Simulation summary

Sn2ZnNa2S6 (Fdd2) by r2SCAN+rVV10 and r2SCAN (remark: signs depend on the cell's orientation) => piezoelectric stress constant (e15) 0.13 C m⁻², piezoelectric stress constant (e24) -0.43 C m⁻², piezoelectric stress constant (e31) 0.02 C m⁻², piezoelectric stress constant (e32) -0.23 C m⁻², piezoelectric stress constant (e33) -0.05 C m⁻²
SrAs2O6 (P-31m) by DFT-r2SCAN => one-dimensional r.m.s. amplitude of vibration of strontium atoms at 0 K 0.040 Å, one-dimensional r.m.s. amplitude of vibration of arsenic atoms at 0 K 0.033 Å, one-dimensional r.m.s. amplitude of vibration of oxygen atoms at 0 K 0.052 Å